Simulation summary

harmonic transition-state theory on r2SCAN+rVV10//rev-vdW-DF2 gives dissociation of MoO2(acac)2* into MoO(acac)2* and O* on Mo(110) predosed with 24.0 B per nm² (1.75 nm² cell, acac: acetylacetonate) (remark: the same calculation in rev-vdW-DF2 missed its lab check on clean surfaces' barriers; the barrier may be too high, as the path starts above the reactants' lowest state; the search may have missed a lower arrangement of the layer; may be too fast, as any rise to the separated fragments isn't counted) a log10 of the fraction of gas-phase collisions with the surface that lead to reaction at 300 °C of 0.0.